[PBE+D3(BJ)] Zr₃S₂Se₄ (space group P3̄m1), with the lattice vectors of Pt₃S₂Se₄: density of electronic states g(E) within roughly 0.2 eV on either side of the Fermi level = 0.163 states/eV per atom